First-principles data

Within r²SCAN, Ba2Ca(BO3)2 (space group C2/m) is found to have a G-modulus of 38 GPa.